First-principles data

1. As4 Hg1 In4 S1 (R3m, rhombohedral): TASK reciprocal of the direction-averaged inverse hole effective mass 0.096 mₑ